Simulation summary

Calculations on delta-Pd2Al3 [P-3m1] (at 4.5 GPa) with optB88-vdW yield a calculated E_gap of 0.00 eV. With r2SCAN, we obtain for Ca2AgCuP2 [P-6m2, no. 187] a calculated E_gap of 0.19 eV. Calculations on FrCsPb2F6 [Fm-3m, no. 225] with HSE06 yield a calculated E_gap of 3.95 eV. Calculations on In2AlPAs2 [P3m1, no. 156] with PBEsol yield a calculated E_gap of 0.48 eV. With DD-PBE0, we obtain for Cs2Mg2PAs [P4mm] a calculated E_gap of 2.05 eV. Calculations on Hf2RuZn [P4/mmm, no. 123] with HSE06 yield a calculated E_gap of 0.00 eV. Calculations on KGaSe2 [C2/c, no. 15] (+2.4% biaxial strain in the (001) plane, other dimensions held) with r2SCANh yield a calculated E_gap of 3.49 eV. Calculations on CaZrIr2 [P4/mmm] (-1.5% biaxial strain in the (001) plane) with LDA yield a calculated E_gap of 0.00 eV. With PBEsol, we obtain for AgTlGeSe4 [I-4, no. 82] (on the lattice of AgInGeSe4) (remark: doubtful: the gap is so narrow that the bands may be crossed or inverted) a calculated E_gap of 0.10 eV. With SCAN, we obtain for SrAuP [P-6m2, no. 187] a calculated E_gap of 0.00 eV. With r2SCAN, we obtain for YRu2AlSi [I4mm, no. 107] a calculated E_gap of 0.00 eV. With PBEsol, we obtain for B5PAsSb3 [R3m, no. 160] (-1.5% biaxial strain in the (10-10) plane) a calculated E_gap of 0.26 eV. Calculations on 2H-WSe2 with SOGGA yield a calculated E_gap of 0.98 eV. Experimentally, it has a band gap of 1.22 eV (indirect). With HSE06, we obtain for CdSnGeO2Br2 [Cm, no. 8] a calculated E_gap of 2.97 eV. Calculations on AgCu [I4_1/amd, no. 141] with LDA yield a calculated E_gap of 0.00 eV. With vdW-DF3-opt1, we obtain for A15 Nb3Pt [Pm-3n] a calculated E_gap of 0.00 eV. Experiment gives it a band gap of 0 eV (A15, a metal, no gap).